{"formula": "Mo2C", "sg": "Pbcn", "case": "vacancy-assisted Ca migration, on Mo's site, paired with a vacancy of Mo, axes a < c < b", "xc": "r2SCAN meta-GGA", "remark": "not checked against measurements", "solute–vacancy binding energy (positive = attractive) [eV]": 1.31}
{"formula": "RuTi", "sg": "Pm-3m", "case": "vacancy-assisted Cd migration, on Ti's site, paired with a vacancy of Ti", "xc": "PBEsol on r2SCAN geometries", "remark": "not checked against measurements; may not be converged with the cell's size", "solute–vacancy binding energy (positive = attractive) [eV]": -0.35}
{"formula": "TiAlN2", "sg": "I41/amd", "case": "Cd migration by the vacancy mechanism, an ordered alloy, on N's site, paired with a vacancy of N", "xc": "r2SCAN meta-GGA", "remark": "not checked against measurements", "solute–vacancy binding energy (positive = attractive) [eV]": 1.54}
{"formula": "IrO2", "sg": "P42/mnm", "case": "Sn migration by the vacancy mechanism, on Ir's site, paired with a vacancy of Ir", "xc": "PBEsol on r2SCAN geometries", "remark": "not checked against measurements; a structure wasn't relaxed in its final electronic state", "solute–vacancy binding energy (positive = attractive) [eV]": 0.03}
{"formula": "Ti2CN", "sg": "I4_1/amd", "case": "Ti-vacancy-assisted migration of Ti-site Zr, an ordered alloy", "xc": "PBEsol on r2SCAN geometries", "remark": "not checked against measurements", "solute–vacancy binding energy (positive = attractive) [eV]": 0.14}
{"formula": "TaN", "sg": "P-62m", "case": "vacancy-assisted Ge migration, on Ta's site, paired with a vacancy of Ta", "xc": "optB86b-vdW on r2SCAN geometries", "remark": "not checked against measurements; may not be converged with the cell's size; a structure wasn't relaxed in its final electronic state", "solute–vacancy binding energy (positive = attractive) [eV]": -0.32}
{"formula": "WC", "sg": "P-6m2", "case": "vacancy-assisted Be migration, on C's site, paired with a vacancy of C", "xc": "PBEsol on r2SCAN geometries", "remark": "not checked against measurements", "solute–vacancy binding energy (positive = attractive) [eV]": 0.36}
{"formula": "ScAl", "sg": "Pm-3m", "case": "Hf migration by the vacancy mechanism, on Sc's site, paired with a vacancy of Sc", "xc": "optB86b-vdW on r2SCAN geometries", "remark": "not checked against measurements", "solute–vacancy binding energy (positive = attractive) [eV]": 0.05}
{"formula": "NbN", "sg": "P-6m2", "case": "vacancy-assisted Au migration, on N's site, paired with a vacancy of N", "xc": "r2SCAN meta-GGA", "remark": "not checked against measurements; the host rearranges differently round the pair and the lone vacancy", "solute–vacancy binding energy (positive = attractive) [eV]": 0.89}
{"formula": "MoC", "sg": "P-6m2", "case": "vacancy-assisted Ta migration, on Mo's site, paired with a vacancy of Mo", "xc": "RPBE on r2SCAN geometries", "remark": "not checked against measurements", "solute–vacancy binding energy (positive = attractive) [eV]": 0.22}
{"formula": "IrAl", "sg": "Pm-3m", "case": "vacancy-assisted Os migration, on Ir's site, paired with a vacancy of Ir", "xc": "optB86b-vdW on r2SCAN geometries", "remark": "not checked against measurements", "solute–vacancy binding energy (positive = attractive) [eV]": -0.06}
{"formula": "NbB2", "sg": "P6/mmm", "case": "V migration by the vacancy mechanism, on Nb's site, paired with a vacancy of Nb", "xc": "optB86b-vdW on r2SCAN geometries", "remark": "not checked against measurements", "solute–vacancy binding energy (positive = attractive) [eV]": -0.03}
{"formula": "MoP", "sg": "P-6m2", "case": "vacancy-assisted Au migration, on Mo's site, paired with a vacancy of Mo", "xc": "r2SCAN meta-GGA", "remark": "not checked against measurements; a structure wasn't relaxed in its final electronic state", "solute–vacancy binding energy (positive = attractive) [eV]": 0.39}
{"formula": "NbAl3", "sg": "I4/mmm", "case": "Ga migration by the vacancy mechanism, on Al's site, paired with a vacancy of Al", "xc": "r2SCAN meta-GGA", "remark": "not checked against measurements", "solute–vacancy binding energy (positive = attractive) [eV]": 0.01}
{"formula": "Ta2AlC", "sg": "P6_3/mmc", "case": "vacancy-assisted Pt migration, on Al's site, paired with a vacancy of Al", "xc": "PBEsol on r2SCAN geometries", "remark": "not checked against measurements", "solute–vacancy binding energy (positive = attractive) [eV]": -0.12}
{"formula": "PtAl2", "sg": "Fm-3m", "case": "vacancy-assisted Ga migration, on Al's site, paired with a vacancy of Al", "xc": "RPBE on r2SCAN geometries", "remark": "not checked against measurements", "solute–vacancy binding energy (positive = attractive) [eV]": 0.08}